First-principles data

| compound | symmetry | case | method | cleaving energy [J m⁻²] |
|---|---|---|---|---|
| W2MoS5Se | Cm | sheet, 2 layers | PET-MAD-S 1.6+D3(BJ) (machine-learned potential) | 0.50 |
| rhombohedral chromium cobalt oxide CrCo₃O₈ | R3̄m | two-dimensional structure, 2L | PBE+D3(BJ) | 0.33 |
| beta-gallium selenide | P6₃/mmc | two-dimensional structure, 3L | PET-OMAD-S+D3(BJ) (machine-learned potential) | 0.49 |
| rhombohedral cadmium chloride | R3̄m | two-dimensional structure, 5L | PET-MAD-S 1.6+D3(BJ) (machine-learned potential) | 0.24 |